Calculated properties

formula & space group & case & theory & formation energy [eV/atom] \\
\hline
Ti$_2$MgZnGa$_2$ & P$\bar{3}$m1, No. 164 & 2 + 2 superlattice & r²SCAN & -0.28 \\